Calculated properties

Neutral interstitial He (He<sub>i</sub>) in monoclinic Cd<sub>2</sub>Sn<sub>2</sub>AsSb<sub>3</sub> (C2) (32-atom host supercell, chemical potentials taken from the elemental phases) was studied in PBEsol, where its formation energy E<sub>f</sub> equals 0.40 eV. Within r2SCAN, the (010) face of orthorhombic dichromium boride (7.3-Å-thick slab) is found to have an average DOS within approximately ±0.2 eV of the Fermi level of 1.021 states/eV per atom.